Simulation summary

[HSE06] SrHfP2 (R3m), (11-20) surface plane, 9.6 Å film: calculated minimum direct band gap = 0.402 eV
[PBEsol] Sr2Sc2Bi2S (I4/mmm), (100) surface plane, 7.3 Å film: WF = 3.08 eV
[PBEsol] Ca3Mg2Al (P2/m), neutral Mg-on-Al antisite, 48-atom cell: N(E) within ~0.4 eV of EF = 0.712 states/eV per atom
[PET-MAD-S 1.6+D3(BJ) (machine-learned potential)] strontium hexafluorotitanate (SrTiF6) (R-3m) (remark: without LO-TO splitting): top zone-centre optical mode = 633 cm-1
[r²SCAN] BaAu2AlSn (P4/nmm), neutral Sn on the Au site (4-fold site), 30-atom cell: mean radial shift ⟨Δr⟩ of the defect's first neighbours (negative if inward) = 0.141 Å, maximum atomic displacement in the host lattice = 0.176 Å
[HSE06] M-type lutetium tantalate, Ag on the Lu site, 12.5% Ag: cell length a = 6.857 Å, unit-cell edge length b = 10.94 Å, c lattice constant = 5.012 Å, mean distance between the dopant and its 8 nearest neighbours = 2.430 Å, ΔV_atom/V_atom = 0.434 %
[rMS-RPBEl] Nb9Bi2S16 (Cm), middle pair: N(E) within ~0.4 eV of EF = 0.505 states/eV per atom
[HSE06] Cu2TiTe3, I on the Te site (next to 3 Cu and 2 Ti) in a sheet, 8.33% I: N(E) within ~0.4 eV of EF = 0.306 states/eV per atom
[PET-OMat-S (machine-learned potential)] In7P2As2Sb3 (I-4m2), neutral As monovacancy, 28-atom cell, from the pure elements: formation energy E_f = 1.81 eV
[r²SCAN] ordered Al3.5In0.5BN2As3 (Pm) (remark: doubtful: it includes the strain energy of another functional's geometry): E_form = -0.43 eV atom⁻¹
[r2SCAN+SOC] CaPtAl (Pbcm), (010) surface plane, 3.8 Å film: N(E) within ~0.2 eV of EF = 0.626 states/eV per atom
[PET-OMAD-S (machine-learned potential)] Ti4N (Cmmm): volume per atom = 14.1 Å³ per atom
[r²SCAN] In4SnTe5 (I4/mmm): E_form = -0.35 eV atom⁻¹
[r²SCAN] ordered Zn0.1Cd0.1Hg0.8S0.4Se0.6 (C222) (remark: doubtful): E_form = -0.35 eV atom⁻¹
[r2SCAN+D3(BJ)-ATM] Ba3SrTa2O9 (P-3m1), S on the O site (6-fold site), 1 in 27: substitution energy = 2.67 eV
[MS-PBEl] ZrTiSi, film with its surfaces parallel to the (001) planes, about 7 Å thick (on the ordered crystal's own axes): WF = 2.98 eV